[DFT (PBE)] ordered Sn0.5Si0.5C (space group R3m): incompressibility = 158 GPa
[DFT (PBE)] ordered CdTe0.25Se0.75 (space group P-43m): incompressibility = 43 GPa
[PET-OMAD-S (machine-learned potential)] ordered Al0.75In0.25As (space group P-43m): incompressibility = 63 GPa
[MACE-MPA-0 (machine-learned potential)] NbMo3Co8 (space group P-4m2): incompressibility = 206 GPa